| Crystal | Case | Method | Remark | Activation barrier (from the adsorbed state) [eV] | Transition-state energy (relative to the separated reactants) [eV] | Reverse barrier [eV] | Overall barrier (largest rise from any state to a later one) [eV] |
|---|---|---|---|---|---|---|---|
| Si(100)-(2×1), with one H on each dimer atom | etch step Cl2(g) → Cl (on a further Si and a further Si) + Cl (on a further Si), with the surface's Si-Si parted (the first reaction of Cl2 near the Si-Si back bond of (*Si)SiCl3; once the site has reacted with 2 HCl), 1.18 nm² cell | r2SCAN+rVV10 | this method missed its lab check on barriers; a lower path may exist; another bond may react more easily | 0.39 | 0.15 | 0.81 | 0.39 |